Compound, Case, Method, Remark, "Change in formation energy at +2% biaxial strain in the (001) plane in the most favourable orientation (charge -1, Fermi level at the valence band top) [meV]"
cubic AsB, "vanadium-for-B substitution, lowest-energy structure taken separately for each charge", hybrid DFT (HSE06), a charge isn't stable at this strain; not checked against measurements, -536